| Compound | Symmetry | Method | Remark | Result |
|---|---|---|---|---|
| LuScN2 | C2/m | BEEF-vdW | doubtful: the gap is so narrow that the bands may be crossed or inverted | theoretical band gap 0.06 eV |
| MoGe | P213 | AM05 | - | cell volume per atom 15.0 Å^3/atom |
| orthorhombic Ge₂Si₂TaW | Amm2 | r2SCAN | - | DOS near EF (about ±0.2 eV) 0.237 states/eV per atom; Drude plasma energy ħω_p averaged over directions 4.452 eV; (ρλ)_avg over directions 17.53 10⁻¹⁶ Ω m² |
| Y4InZn | P4/mmm | WC | - | cell volume per atom 26.2 Å^3/atom |